| formula | space group | case | functional | density of states within about 0.4 eV of the Fermi level [states/eV per atom] | spin polarisation near the Fermi level [%] | net spin moment of the cell [μB] | largest spin moment on one atom [μB] |
|---|---|---|---|---|---|---|---|
| AgCo2Ni | P4/mmm, #123 | Al dopant on a Ni site (AlNi), sublattice concentration 1/8 | DFT (r2SCAN) | 0.858 | -66.89 | 35.21 | 2.046 |